Task: estimate the Boltzmann equation in PET-MAD, on a structure that the potential relaxed and DFT didn't result for RuZnSn [Fdd2] (temperature: 300).
Answer: MLIP-BTE average phonon linewidth normalized by frequency at 300 K 1.53 %, off-diagonal share of the lattice thermal conductivity at 300 K in an MLIP-based BTE calculation 5.35 %, fraction of the scattering of heat-carrying phonons arising from four-phonon (4ph) processes at 300 K in a Boltzmann transport calculation with a machine learning interatomic potential (MLIP) 5.7 % and Λ at κ_cum/κL = 0.5 (MLP-based phonon BTE, 300 K) 20.2 nm